- CoFe (space group P21/m): DFT-PBE density of states within about 0.2 eV of the Fermi level 0.851 states/eV per atom, mean Fermi velocity 3.342 10⁵ m/s, spin polarisation near the Fermi level -65.24 %, largest spin moment on one atom 2.667 μB [expt.: CoFe (Pm-3m): ordered moment = 2.8 μB (for Fe, ordered alloy, approximate, neutron diffraction and magnetization)]